When Hg₃Be₅S₇Se (space group P3m1, #156) is calculated with HSE, the atomic volume is 18.5 A^3/atom.